Computed values

compound, symmetry, method, result
intermetallic Ba2RhZn3Sn4, P-4m2, r2SCAN, EFG tensor eigenvalue V_zz for Ba -1.89 ×10²¹ V/m²; barium electric field gradient (EFG) asymmetry parameter 0.40; abs(C_Q) for Ba 10.8 MHz; highest ν_NQR(Ba) 5.53 MHz; EFG tensor eigenvalue V_zz for Rh 1.41 ×10²¹ V/m²; rhodium electric field gradient (EFG) asymmetry parameter 0.00
intermetallic MgZr2Ir3, P4/mmm, r2SCAN, EFG tensor eigenvalue V_zz for Mg -0.38 ×10²¹ V/m²; magnesium electric field gradient (EFG) asymmetry parameter 0.00; abs(C_Q) for Mg 1.84 MHz; highest ν_NQR(Mg) 0.552 MHz; EFG tensor eigenvalue V_zz for Zr -0.81 ×10²¹ V/m²; zirconium electric field gradient (EFG) asymmetry parameter 0.00
Y2Co3Ge, P63/mmc, r2SCAN, EFG tensor eigenvalue V_zz for Y -2.17 ×10²¹ V/m²; yttrium electric field gradient (EFG) asymmetry parameter 0.00; EFG tensor eigenvalue V_zz for Co -1.06 ×10²¹ V/m²; cobalt electric field gradient (EFG) asymmetry parameter 0.66; abs(C_Q) for Co 10.8 MHz; highest ν_NQR(Co) 2.21 MHz
YMgPd2In4, Amm2, r2SCAN, EFG tensor eigenvalue V_zz for Y 7.60 ×10²¹ V/m²; yttrium electric field gradient (EFG) asymmetry parameter 0.78; EFG tensor eigenvalue V_zz for Mg -1.09 ×10²¹ V/m²; magnesium electric field gradient (EFG) asymmetry parameter 0.75; abs(C_Q) for Mg 5.24 MHz; highest ν_NQR(Mg) 1.44 MHz
strontium cobalt germanide (Sr2CoGe2), C2/m, r2SCAN, EFG tensor eigenvalue V_zz for Co -4.14 ×10²¹ V/m²; cobalt electric field gradient (EFG) asymmetry parameter 0.36; abs(C_Q) for Co 42.0 MHz; highest ν_NQR(Co) 8.89 MHz
cobalt palladium indium selenide (CoPd3In2Se6), P-3m1, r2SCAN, EFG tensor eigenvalue V_zz for Co 1.87 ×10²¹ V/m²; cobalt electric field gradient (EFG) asymmetry parameter 0.00; abs(C_Q) for Co 19.0 MHz; highest ν_NQR(Co) 4.08 MHz; EFG tensor eigenvalue V_zz for In -6.07 ×10²¹ V/m²; indium electric field gradient (EFG) asymmetry parameter 0.00
intermetallic TaCo4Au, F-43m, r2SCAN, EFG tensor eigenvalue V_zz for Ta 0.00 ×10²¹ V/m²; EFG tensor eigenvalue V_zz for Co -4.10 ×10²¹ V/m²; cobalt electric field gradient (EFG) asymmetry parameter 0.00; abs(C_Q) for Co 41.6 MHz; highest ν_NQR(Co) 8.91 MHz; EFG tensor eigenvalue V_zz for Au 0.00 ×10²¹ V/m²
C4H9NO3, P212121, r²SCAN+rVV10, EFG tensor eigenvalue V_zz for N 2.66 ×10²¹ V/m²; nitrogen electric field gradient (EFG) asymmetry parameter 0.21; abs(C_Q) for N 1.31 MHz; highest ν_NQR(N) 1.05 MHz
lanthanum silver titanium oxide (LaAg3Ti4O12), Im-3, r2SCAN, EFG tensor eigenvalue V_zz for Ag 1.77 ×10²¹ V/m²; silver electric field gradient (EFG) asymmetry parameter 0.79; EFG tensor eigenvalue V_zz for La 0.00 ×10²¹ V/m²; EFG tensor eigenvalue V_zz for Ti -1.70 ×10²¹ V/m²; titanium electric field gradient (EFG) asymmetry parameter 0.00; abs(C_Q) for Ti 10.2 MHz
intermetallic Mg2Cu2Ga3, C2/m, r2SCAN, EFG tensor eigenvalue V_zz for Mg -0.72 ×10²¹ V/m²; magnesium electric field gradient (EFG) asymmetry parameter 0.00; abs(C_Q) for Mg 3.49 MHz; highest ν_NQR(Mg) 1.05 MHz; EFG tensor eigenvalue V_zz for Cu 1.74 ×10²¹ V/m²; copper electric field gradient (EFG) asymmetry parameter 0.46
cesium silver bromide (Cs4AgBr3), Cmmm, r²SCAN+rVV10, EFG tensor eigenvalue V_zz for Ag -0.32 ×10²¹ V/m²; silver electric field gradient (EFG) asymmetry parameter 0.61
Y2Co3IrP4, P-4m2, r2SCAN, EFG tensor eigenvalue V_zz for Y -0.94 ×10²¹ V/m²; yttrium electric field gradient (EFG) asymmetry parameter 0.81
scandium copper germanide (ScCu2Ge2), P4/nmm, r2SCAN, EFG tensor eigenvalue V_zz for Sc 2.16 ×10²¹ V/m²; scandium electric field gradient (EFG) asymmetry parameter 0.00; abs(C_Q) for Sc 11.5 MHz; highest ν_NQR(Sc) 2.46 MHz
intermetallic BaCaPd, Pmma, r²SCAN+rVV10, EFG tensor eigenvalue V_zz for Ba 3.29 ×10²¹ V/m²; barium electric field gradient (EFG) asymmetry parameter 0.49; abs(C_Q) for Ba 18.8 MHz; highest ν_NQR(Ba) 9.75 MHz; EFG tensor eigenvalue V_zz for Ca 2.38 ×10²¹ V/m²; calcium electric field gradient (EFG) asymmetry parameter 0.47
AgV2O6, C2/c, r2SCAN, EFG tensor eigenvalue V_zz for Ag 14.6 ×10²¹ V/m²; silver electric field gradient (EFG) asymmetry parameter 0.15; EFG tensor eigenvalue V_zz for V -3.23 ×10²¹ V/m²; vanadium electric field gradient (EFG) asymmetry parameter 0.62; abs(C_Q) for V 4.06 MHz; highest ν_NQR(V) 0.835 MHz
tantalum nickel boride (Ta2Ni3B2), Cmmm, r2SCAN, EFG tensor eigenvalue V_zz for Ta -6.48 ×10²¹ V/m²; tantalum electric field gradient (EFG) asymmetry parameter 0.02; abs(C_Q) for Ta 497 MHz; highest ν_NQR(Ta) 106 MHz; EFG tensor eigenvalue V_zz for B 0.12 ×10²¹ V/m²; boron electric field gradient (EFG) asymmetry parameter 0.62
intermetallic TiAgAl2, P4/mmm, r2SCAN, EFG tensor eigenvalue V_zz for Ti -0.24 ×10²¹ V/m²; titanium electric field gradient (EFG) asymmetry parameter 0.00; abs(C_Q) for Ti 1.45 MHz; highest ν_NQR(Ti) 0.310 MHz; EFG tensor eigenvalue V_zz for Ag 7.88 ×10²¹ V/m²; silver electric field gradient (EFG) asymmetry parameter 0.00
intermetallic Sc8CuIn3, P63mc, r2SCAN, EFG tensor eigenvalue V_zz for Cu 2.30 ×10²¹ V/m²; copper electric field gradient (EFG) asymmetry parameter 0.00; abs(C_Q) for Cu 12.3 MHz; highest ν_NQR(Cu) 6.13 MHz; EFG tensor eigenvalue V_zz for In 3.87 ×10²¹ V/m²; indium electric field gradient (EFG) asymmetry parameter 0.92
LaSiP3, P21/c, r2SCAN, EFG tensor eigenvalue V_zz for La 12.1 ×10²¹ V/m²; lanthanum electric field gradient (EFG) asymmetry parameter 0.76; abs(C_Q) for La 60.1 MHz; highest ν_NQR(La) 12.1 MHz; EFG tensor eigenvalue V_zz for Si -2.53 ×10²¹ V/m²; silicon electric field gradient (EFG) asymmetry parameter 0.92
Ba2Zr2O5, P4/mmm, r2SCAN, EFG tensor eigenvalue V_zz for Zr 9.42 ×10²¹ V/m²; zirconium electric field gradient (EFG) asymmetry parameter 0.00; abs(C_Q) for Zr 40.1 MHz; highest ν_NQR(Zr) 12.0 MHz
CaNiCu2Ga4, R-3m, r2SCAN, EFG tensor eigenvalue V_zz for Ca 0.10 ×10²¹ V/m²; calcium electric field gradient (EFG) asymmetry parameter 0.00; abs(C_Q) for Ca 0.101 MHz; highest ν_NQR(Ca) 0.022 MHz; EFG tensor eigenvalue V_zz for Ni -0.92 ×10²¹ V/m²; nickel electric field gradient (EFG) asymmetry parameter 0.00
intermetallic Sr2Au2Al, C2/c, r2SCAN, EFG tensor eigenvalue V_zz for Sr 5.07 ×10²¹ V/m²; strontium electric field gradient (EFG) asymmetry parameter 0.77; abs(C_Q) for Sr 37.4 MHz; highest ν_NQR(Sr) 5.92 MHz; EFG tensor eigenvalue V_zz for Al -0.90 ×10²¹ V/m²; aluminum electric field gradient (EFG) asymmetry parameter 0.16
indium chromium selenide (InCr2Se4), Fd-3m, r2SCAN, EFG tensor eigenvalue V_zz for In 0.00 ×10²¹ V/m²; EFG tensor eigenvalue V_zz for Cr -0.75 ×10²¹ V/m²; chromium electric field gradient (EFG) asymmetry parameter 0.00; abs(C_Q) for Cr 2.72 MHz; highest ν_NQR(Cr) 1.36 MHz; EFG tensor eigenvalue V_zz for Se 15.7 ×10²¹ V/m²
iron aluminum silicide (FeAl3Si2), Pbcn, r2SCAN, EFG tensor eigenvalue V_zz for Fe 0.97 ×10²¹ V/m²; iron electric field gradient (EFG) asymmetry parameter 0.50; EFG tensor eigenvalue V_zz for Si 2.79 ×10²¹ V/m²; silicon electric field gradient (EFG) asymmetry parameter 0.22